Calculated properties

DFT (r2SCAN) run on HfPt2Cu in #59 finished: shear modulus = 74 GPa, Young's modulus = 200 GPa
DFT (r2SCAN) run on Mg31WC48 in #8 finished: shear modulus = 69 GPa, Young's modulus = 174 GPa